Calculated properties

a-InGaZnO4 obtained at a quenching rate of 270 K ps⁻¹, O atom (neighbours Zn at 1.99 Å (which has 3 O), Ga at 1.99 Å (5 O), Ga at 2.05 Å (5 O), In at 2.20 Å (6 O); 2.74 Å from the defect) at an O vacancy (charge 0; the missing O was bonded to 1 Ga and 2 Zn; nearest metals Ga at 1.5 Å, Zn at 1.7 Å, Zn at 1.9 Å, Ga at 2.7 Å and Ga at 2.7 Å), 1 eV broadening, energies calibrated against the measured ZnO peak
functional: r²SCAN with a full core hole
remark: not checked against measurements; a learned potential made the glass; includes a lasting rearrangement of the glass
O K-edge XANES peak height (absolute cross section, peak 1 of 4): 1.49 Mb
O K-edge absorption cross section at the 2nd of 4 peaks: 0.69 Mb
absolute height of the 3rd of 4 oxygen K-edge absorption peaks: 0.49 Mb
maximum cross-section of the 4th of 4 peaks in the O K-edge absorption spectrum: 0.31 Mb

In-Zn-O in the amorphous phase (In:Zn at. ratio 2:1), O atom (neighbours In at 2.12 Å (which has 5 O), In at 2.18 Å (6 O), In at 2.22 Å (5 O), In at 2.23 Å (6 O); 2.38 Å from the defect) at an O vacancy (charge +2; the missing O was bonded to 3 In and 1 Zn; nearest metals Zn at 1.9 Å, In at 2.1 Å, In at 2.4 Å, In at 2.9 Å and In at 3.3 Å), 1 eV broadening, energies calibrated against the measured ZnO peak
functional: r²SCAN with half a core hole
remark: not checked against measurements; a learned potential made the glass; includes a lasting rearrangement of the glass
O K-edge XANES peak height (absolute cross section, peak 1 of 2): 1.20 Mb
O K-edge absorption cross section at the 2nd of 2 peaks: 0.98 Mb

a-InGaZnO (In:Ga:Zn = 1:3:2), O atom (neighbours Ga at 1.92 Å (which has 4 O), Ga at 2.02 Å (4 O), Zn at 2.04 Å (4 O), Zn at 2.14 Å (4 O)), defect-free, melt-quenched sample 8, broadened by 1 eV, energy scale aligned to the experimental peak of ZnO
functional: LAK with a full core hole on r²SCAN geometries
remark: not checked against measurements; a learned potential made the glass
O K-edge XANES peak height (absolute cross section, peak 1 of 2): 1.68 Mb
O K-edge absorption cross section at the 2nd of 2 peaks: 0.40 Mb

amorphous Ga-Zn oxide (Ga:Zn = 5:1), O atom (of a hydroxyl; neighbours Ga at 1.86 Å (which has 4 O), Ga at 1.90 Å (5 O); H at 0.983 Å; 0.98 Å from the defect) at interstitial H (charge +1; as a hydroxyl; nearest metals Ga at 2.4 Å, Ga at 2.6 Å, Ga at 2.6 Å, Ga at 2.8 Å and Ga at 3.4 Å), 1 eV broadening, energy scale calibrated to ZnO's measured peak
functional: r²SCAN with a full core hole
remark: not checked against measurements; a learned potential made the glass; includes a lasting rearrangement of the glass
O K-edge peak absorption cross section (single peak): 1.51 Mb

Ga-Zn-O in the amorphous phase (Ga:Zn at. ratio 1:2), O atom (neighbours Ga at 1.87 Å (which has 4 O), Zn at 1.96 Å (4 O), Zn at 2.03 Å (4 O), Zn at 2.12 Å (4 O); 2.69 Å from the defect) at an O vacancy (charge +2; the missing O was bonded to 1 Ga and 2 Zn; nearest metals Zn at 2.3 Å, Zn at 2.6 Å, Ga at 2.9 Å, Zn at 3.1 Å and Zn at 3.1 Å), 1 eV broadening, energies calibrated against the measured ZnO peak
functional: r²SCAN with half a core hole
remark: not checked against measurements; a learned potential made the glass
O K-edge peak absorption cross section (single peak): 1.52 Mb

In-Zn-O in the amorphous phase (In:Zn at. ratio 1:2), mean spectrum of 8 random O atoms, defect-free, melt-quenched sample 7, broadened by 1 eV, energy scale aligned to the experimental peak of ZnO
functional: r²SCAN with a full core hole
remark: not checked against measurements; a learned potential made the glass
O K-edge XANES peak height (absolute cross section, peak 1 of 2): 0.92 Mb
O K-edge absorption cross section at the 2nd of 2 peaks: 0.79 Mb

Ga-Zn-O in the amorphous phase (Ga:Zn at. ratio 2:1), O atom (neighbours Ga at 1.84 Å (which has 4 O), Ga at 1.88 Å (3 O), Zn at 1.94 Å (4 O); 2.94 Å from the defect) at an O vacancy (charge 0; the missing O was bonded to 3 Ga; nearest metals Ga at 1.4 Å, Ga at 1.9 Å, Ga at 2.7 Å, Zn at 3.2 Å and Ga at 3.5 Å), 1 eV broadening, energies calibrated against the measured ZnO peak
functional: r²SCAN with a full core hole
remark: not checked against measurements; a learned potential made the glass
O K-edge XANES peak height (absolute cross section, peak 1 of 2): 1.14 Mb
O K-edge absorption cross section at the 2nd of 2 peaks: 0.38 Mb

amorphous Ga2O3, O atom (neighbours Ga at 1.86 Å (which has 4 O), Ga at 1.86 Å (4 O), Ga at 1.93 Å (4 O)), defect-free, quenched sample 6, 1 eV broadening, energy scale calibrated to ZnO's measured peak
functional: LAK with a full core hole on r²SCAN geometries
remark: not checked against measurements; a learned potential made the glass
O K-edge XANES peak height (absolute cross section, peak 1 of 2): 1.35 Mb
O K-edge absorption cross section at the 2nd of 2 peaks: 1.18 Mb